Computed values

Compound & System & Theory & Remark & Result \\
\hline
thermal ALD of CuAl2 on Al/Cu-terminated θ-CuAl2(101) from Cu(P(CH3)3)(acac), then Al(CH3)3 & doses: 10 Pa for 2 s then 100 Pa for 10 s, with 5 s purges, acac: acetylacetonate & a mean-field microkinetic model on r2SCAN+rVV10//rev-vdW-DF2 (worse than guessing on published processes) & this model missed its lab check; growth from the precursor alone may be false; the precursor already loosens a ligand as it lands; the model has no sink for the precursor's carbon, so any that stays limits growth; saturation is unsure, as dense layers rebuild the surface; no growth of CuAl2, with solid Al2O3 favoured; that may be false, as this functional puts deposition too far uphill & net growth per cycle of aluminum at a deposition temperature of 100 °C 0.00 atoms/nm²; net growth per cycle of copper at a deposition temperature of 100 °C 0.00 atoms/nm² \\
gaseous Pt(CO)3(SMe2) & name: tricarbonyl(dimethyl sulfide)platinum & binary-encounter-Bethe (BEB) theory on Hartree-Fock orbitals with an ωB97M-V threshold & not checked against measurements & total ionization cross section at an incident electron energy of 8 eV 0.00258 Å²; total ionization cross section at an incident electron energy of 10 eV 0.513 Å²; total ionization cross section at an incident electron energy of 12 eV 1.38 Å²; total ionization cross section at an incident electron energy of 15 eV 3.13 Å²; total ionization cross section at an incident electron energy of 20 eV 6.97 Å²; total ionization cross section at an incident electron energy of 30 eV 14.0 Å² \\
non-crystalline In-Ga oxide of metal composition In:Ga = 1:2 & O atom (bonded to 3 In and 1 Ga at 1.87 to 2.47 Å), sample 5, generated by quenching, no defect introduced & r2SCAN with semicore states & such values missed their lab check; a learned potential made the glass & oxygen-17 quadrupolar coupling C_Q 2.39 MHz \\
I transfer from adsorbed SiBrI$_{2}$ to the Mo/Si-terminated tetragonal MoSi$_{2}$(110) surface to give SiBrI* and I* & - & rev-vdW-DF2 & this method missed its lab check; further bonds break past the saddle & forward activation barrier from the adsorbed reactant 0.11 eV \\
oxygen vacancy with incorporated hydrogen near the interface between amorphous ZrO$_{2}$ and the amorphous SiO$_{2}$ beneath it & 0.3 angstroms inside the ZrO$_{2}$ (amorphous) from interface 1 & HISS & one site in one model; the passivant doesn't stay bonded at the defect; includes a wider rearrangement of the stack; the same calculation in HSE06 missed its lab check & Fermi level above the amorphous ZrO$_{2}$ VBM at which charge states +3 and +1 have equal formation energy 3.25 eV \\
GaN(0001) with three F for every four top Ga atoms & reaction Ga* + F* + SiBr4(g) → GaBr* + SiFBr3(g) at a top Ga atom (originally bonded to 3 N and 3 F), in-plane supercell area: 1.40 nm2 & RPBE//r2SCAN+rVV10 & not checked against measurements; the polar slab has an unscreened field & ligand-uptake reaction energy -0.95 eV \\
non-crystalline Ga-Zn oxide of metal composition Ga:Zn = 1:5 & O atom (bonded to 1 Ga and 2 Zn at 1.83 to 2.02 Å), sample 6, generated by quenching, no defect introduced & LAK on r2SCAN geometries & such values missed their lab check; a learned potential made the glass; the sign means little, as η is near 1 & oxygen-17 quadrupolar coupling C_Q -3.66 MHz \\
amorphous InGaZnO$_{4}$ with 6.9 OH groups/nm² & C atom (in C8H19N2Ta; bonded to N and 3 C) of the adsorbed product of the step O-H* + O-Ta(NtBu)(NEt2)2* → (O)2Ta(NtBu)(NEt2)* + HNEt2 (earlier: Ta(NtBu)(NEt2)3 binds at O-H and loses NEt2 as HNEt2), areal coverage of 0.86 per square nanometer & PBEsol ΔSCF on r2SCAN+rVV10 geometries & not checked against measurements; one small patch, and a learned potential made the glass; the surface is metastable, as it has a lower form; the product may have lower forms & core-level C 1s binding-energy shift (relative to C bonded to N and 3 C in gaseous Ta(NtBu)(NEt2)3) -0.80 eV \\